Formula	Space group	Case	Theory	Remark	Defect formation energy [eV]
In$_3$NPAs	P3m1	neutral point defect V$_\text{In}$ (next to 1 As and 3 P), relative to the pure elements, supercell of 36 atoms	DFT-PBE	doubtful	2.91
Nb$_2$WMoSe$_8$	Pmm2	neutral point defect W$_\text{i}$, relative to the pure elements, supercell of 24 atoms	DFT (LDA)	doubtful: it includes the strain energy of another functional's geometry	1.51
MnS (manganese sulfide)	Fm-3m	neutral point defect V$_\text{S}$, S-rich limit, 32-atom supercell	PET-OMat-S (machine-learned potential)	-	2.72
BiSeI (bismuth selenoiodide)	Pnma	neutral point defect V$_\text{I}$, relative to the pure elements, supercell of 24 atoms	DFT (LDA)	doubtful: it includes the strain energy of another functional's geometry	2.92
TiW$_2$HfSi$_4$	Pmm2	neutral point defect Ti$_\text{W}$ (site 1 of 2), relative to the pure elements, supercell of 32 atoms	DFT (LDA)	-	-0.87
InGa$_3$S$_4$	P3m1	neutral point defect V$_\text{In}$, relative to the pure elements, supercell of 32 atoms	DFT (LDA)	doubtful: it includes the strain energy of another functional's geometry	3.45
W$_2$GeSiO$_8$	Pmmm	neutral point defect V$_\text{O}$ (next to 2 Si), relative to the pure elements, supercell of 36 atoms	DFT-PBE	-	5.24
WMoS$_2$Te$_2$	P3m1	neutral point defect V$_\text{W}$, relative to the pure elements, supercell of 24 atoms	DFT-PBE	doubtful: it includes the strain energy of another functional's geometry	2.96
Cs$_5$RbCl$_6$	P-3m1	neutral point defect V$_\text{Cl}$ (site 1 of 3), relative to the pure elements, supercell of 36 atoms	MACE-MPA-0 (machine-learned potential)	-	4.07
Sc$_2$YInAl$_2$N$_6$	P1	neutral point defect Y$_\text{Sc}$ (site 2 of 2), relative to the pure elements, supercell of 36 atoms	DFT-PBE	-	0.47
Sn$_2$Si$_3$C$_4$Ge	Cm	neutral point defect Ge$_\text{Si}$ (next to 2 C), relative to the pure elements, supercell of 30 atoms	PET-MAD-S 1.6 (machine-learned potential)	-	0.79
MgCd2ZnO4	Pm	neutral Cd vacancy (site 2 of 2), 32-atom cell, from the pure elements	DFT (r2SCAN)	doubtful: it includes the strain energy of another functional's geometry	5.26
YIn$_2$AlO$_6$	R3	neutral point defect In$_\text{Y}$, relative to the pure elements, supercell of 40 atoms	MACE-MPA-0 (machine-learned potential)	-	4.84
beta-gallium(II) sulfide	-	neutral point defect V$_\text{S}$, in-plane strain: +0.8% biaxial, plane: (0001), cell size: 32 atoms, μ_Ga at the Ga-rich limit	PBE+D3(BJ)	doubtful	1.66
HfZrS$_3$Se	P3m1	neutral point defect O$_\text{i}$, relative to the pure elements, supercell of 24 atoms	r2SCAN+D3(BJ)	doubtful	-1.22
Pt$_3$PdSi$_4$	Pm	neutral point defect V$_\text{Si}$ (site 2 of 4), relative to the pure elements, supercell of 32 atoms	SevenNet-0 (machine-learned potential)	-	0.54
LaNiSi	I4$_1$md	neutral point defect V$_\text{Si}$, relative to the pure elements, supercell of 30 atoms	PET-OMat-S (machine-learned potential)	-	2.12
HfPtS$_2$Se$_2$	Pm	neutral point defect V$_\text{S}$ (next to 1 Hf and 2 Pt), relative to the pure elements, supercell of 24 atoms	SevenNet-0 (machine-learned potential)	doubtful: it includes the strain energy of another functional's geometry	0.67
t-hafnium oxide	-	neutral point defect V$_\text{Hf}$, Hf-rich limit, 24-atom supercell	PET-OMat-S (machine-learned potential)	-	16.28
YAlO$_3$ (yttrium orthoaluminate)	R32	neutral point defect V$_\text{Al}$, relative to the pure elements, supercell of 40 atoms	DFT-PBE	-	8.86
marcasite-type nickel diantimonide	-	neutral point defect V$_\text{Sb}$, Ni-rich limit, 24-atom supercell	PET-OMat-S (machine-learned potential)	-	1.45
BeCd$_4$Zn$_3$Te$_8$	Pm	neutral point defect Zn$_\text{Cd}$ (site 2 of 4), relative to the pure elements, supercell of 32 atoms	DFT (LDA)	-	-0.12
orthorhombic magnesium silicon nitride	Pna2$_1$	neutral point defect Si$_\text{i}$, relative to the pure elements, supercell of 32 atoms	DFT-PBEsol	-	7.74
Pb2SSe	R-3m	neutral Pb interstitial, 28-atom cell, from the pure elements	DFT-PBE	-	2.56